Task: estimate the r²SCAN result for Ge4In2Ir4La (#121).
Answer: states at the Fermi level 0.26 per eV per atom

Task: estimate the r²SCAN+rVV10 result for La2PtSe (#194).
Answer: states at the Fermi level 0.29 per eV per atom

Task: estimate the r²SCAN+rVV10 result for AsSe3Te2Y6 (#12).
Answer: states at the Fermi level 0.38 per eV per atom

Q: What does r²SCAN give for Ag2Au4CaGa (#166)?
A: The states at the Fermi level is 0.25 per eV per atom.